formula & symmetry & method & computed bandgap [eV] \\
\hline
Na3AuO & Pm-3m & hybrid DFT (HSE06) & 1.81 \\
Ba3Ge2Bi2 & Immm & r2SCAN+rVV10 & 0.00 \\
Ga3 P1 Se3 & Pmn2₁, orthorhombic & hybrid DFT (HSE06) & 1.66 \\
C₁₆H₁₄Cl₂CuN₄S₂ & P2₁/c, monoclinic & hybrid DFT (HSE06) & 3.05 \\